- an O vacancy with added 2 H near the interface of amorphous SiO2 on amorphous InGaZnO4, 0.7 Å into the amorphous InGaZnO4 from interface 2: TASK (remark: one site in one model; the same calculation in HSE06 missed its lab check) transition level above valence band of amorphous InGaZnO4 (+2/0) 2.04 eV